Crystal; Case; Method; Remark; XPS chemical shift of Y 3d5/2 from the substrate component [eV]; Initial-state component of the Y 3d5/2 binding energy shift with respect to the substrate line [eV]; Relaxation contribution to the Y 3d5/2 chemical shift with respect to the substrate peak [eV]
hydroxylated bixbyite Y₂O₃(111) surface with 3.1 bridging OH groups per nm²; "surface Y atom (bonded to 5 O, and to S of the adsorbate; 1.5 Å below the adsorbate-free surface's top heavy atom) beside reacted EtSH (split into C2H5S (on Y) and H (on O)), areal coverage of 0.52 per square nanometer"; r²SCAN ΔSCF on r²SCAN+rVV10 geometries; "its lab check passed, but had no case like this; other products may be lower; less sure for a transition metal in a compound"; 0.31; 0.41; -0.10